InBPSb [Pmm2]; PET-MAD-S 1.6 (machine-learned potential) (remark: doubtful: the cell is unstable against strain in DFT); compression modulus 66 GPa
InGaPAs [P3m1], -2.4% biaxial strain in the (0001) plane, other dimensions held; GFN1-xTB (tight binding) (remark: without LO-TO splitting); ω_max(Γ) 345 cm^-1
MoCo₂B₄ [Immm], +1.5% biaxial strain in the (010) plane; PET-MAD-S 1.6 (machine-learned potential); energy relative to the unstrained structure 6.645 meV per atom; average in-plane stress (tensile positive) 8.690 GPa
Li₄PH [I4₁/a]; PBE+D3(BJ); formation enthalpy -0.57 eV per atom
SnO2 [P42/nmc]; HSE03; computed bandgap 2.19 eV; vs experiment: SnO2 (P42/mnm): band gap 3.5 eV (n-type electrode)
TlLiNiF₄ [I4mm]; PBEsol; volume 15.2 Å3/atom
Sn3Si5 [Cmm2]; GFN1-xTB (tight binding); polycrystalline shear modulus in the Voigt-Reuss-Hill approximation 23.40 GPa; Young's modulus (Voigt–Reuss–Hill average) 63.43 GPa; Poisson's ratio νH in the Hill approximation 0.355; empirical-model Hv 3.533 GPa; speed of sound (longitudinal, polycrystalline) 4.983 km/s; polycrystalline transverse sound velocity 2.360 km/s
LuTaP2Cl2 [R-3m]; PET-OMat-S (machine-learned potential); compression modulus 56 GPa
GeS, 2D sheet, on the lattice of SnS; r2SCAN (remark: doubtful: it relaxed to a cell whose proportions differ from the given one's by over 8%); CBM effective mass 0.31 m₀
Ga3AlO6 [Cm], -2.4% uniaxial strain along [010]; PBE; CBM effective mass 0.27 m₀
Ge2SSe [R-3m]; SevenNet-0 (machine-learned potential) (remark: without LO-TO splitting); ω_max(Γ) 173 cm^-1
K4AgAuP2 [Cm]; r2SCANh (remark: doubtful: it includes the strain energy of another functional's geometry); total energy minus that of the C2/m configuration in which 100% of pairs are unlike -2.769 meV per atom